Computed values

trigonal NbS3TeW (space group P3m1, no. 156), neutral Vac_W, 24-atom supercell, referenced to the pure elements by DFT (LDA) (remark: doubtful: it includes the strain energy of another functional's geometry) => E_f 6.27 eV